First-principles data

[HSE06] La2Ag3CuAl4 [P-4m2]: electronic density of states near the Fermi level (within about 0.4 eV) = 0.511 states/eV per atom